formula & symmetry & system & method & remark & highest Γ-point phonon frequency [1/cm] \\
\hline
Sc2IrZn & Fm-3m & - & r²SCAN & without LO-TO splitting & 260 \\
cubic AgS$_{8}$Sc$_{5}$ & F-43m, #216 & - & PBEsol & without LO-TO splitting & 377 \\
monoclinic Au$_{3}$Cu$_{4}$In$_{2}$ & C2/m, #12 & - & SevenNet-l3i5 (machine-learned potential) & without LO-TO splitting & 163 \\
monoclinic C$_{7}$H$_{11}$NO$_{4}$ & P2$_{1}$, #4 & at 2 GPa & rVV10 & without LO-TO splitting & 3451 \\